Calculated properties

SCAN+rVV10 run on GaAl2N3 [P63mc], -0.5% biaxial strain in the (0001) plane finished: E_strain = 1.475 meV/atom, mean in-plane stress (negative in compression) = -2.780 GPa
GFN1-xTB (tight binding) run on h-boron nitride [#194], uniaxial strain ε = +3.6% along [1-100] finished: E_strain = 27.41 meV/atom, stress along the uniaxial loading direction (positive for tension) = 25.83 GPa
GGA-PBEsol run on silver aluminium diselenide [#115], biaxial ε∥ = -0.75%, (001) plane finished: E_strain = 0.529 meV/atom, mean in-plane stress (negative in compression) = -0.455 GPa
EAM (force field) run on Pd4Au [Immm], +1.5% biaxial strain in the (010) plane, other dimensions held finished: E_strain = 7.703 meV/atom, mean in-plane stress (negative in compression) = 5.188 GPa
PET-MAD-S 1.6 (machine-learned potential) run on ordered Mg0.5Zn0.5S0.25Te0.75 [#25], uniaxial strain ε = +1% along [100] finished: E_strain = 0.497 meV/atom, stress along the uniaxial loading direction (positive for tension) = 0.548 GPa
r²SCAN run on In4AlGaN6 [Pm], +2% uniaxial strain along [100], other dimensions held finished: E_strain = 4.668 meV/atom, stress along the uniaxial loading direction (positive for tension) = 5.326 GPa
GFN1-xTB (tight binding) run on wurtzite gallium mononitride, uniaxial strain ε = -1.2% along [11-20] finished: E_strain = 0.859 meV/atom, stress along the uniaxial loading direction (positive for tension) = -1.772 GPa
PET-OMAD-S (machine-learned potential) run on ordered SrGaAlTe0.5S3.5 [#8], uniaxial strain ε = -2.4% along [100] finished: E_strain = 2.200 meV/atom, stress along the uniaxial loading direction (positive for tension) = -1.236 GPa
HISS run on B2 AlPd, biaxial ε∥ = +1.2%, (001) plane (remark: doubtful: the k-mesh, or the interpolation on it, may be too coarse) finished: E_strain = 2.991 meV/atom, mean in-plane stress (negative in compression) = 2.694 GPa
GGA-PBEsol run on zirconium orthogermanate [#65], biaxial ε∥ = +1.5%, (001) plane finished: E_strain = 5.534 meV/atom, mean in-plane stress (negative in compression) = 5.202 GPa
PET-OMat-S (machine-learned potential) run on Cu [Fm-3m], +0.5% biaxial strain in the (110) plane finished: E_strain = 0.444 meV/atom, mean in-plane stress (negative in compression) = 1.204 GPa
GGA-PBEsol run on La3NOS2 [#12], shear strain of +2.25% between the [100] and [010] directions finished: E_strain = 1.467 meV/atom, shear component of the stress tensor = 0.938 GPa
MEAM (force field) run on Mn [R-3m], +2% biaxial strain in the (0001) plane finished: E_strain = 6.400 meV/atom, mean in-plane stress (negative in compression) = 3.916 GPa
rVV10 run on MoSTe [Cm], -3% uniaxial strain along [010] finished: E_strain = 9.556 meV/atom, stress along the uniaxial loading direction (positive for tension) = -4.625 GPa
BEEF-vdW run on HgGeS [#156], biaxial ε∥ = -2.4%, (0001) plane finished: E_strain = 6.306 meV/atom, mean in-plane stress (negative in compression) = -1.395 GPa
GGA-PBEsol run on FeVSb [#216], biaxial ε∥ = -2.4%, (001) plane finished: E_strain = 20.30 meV/atom, mean in-plane stress (negative in compression) = -8.896 GPa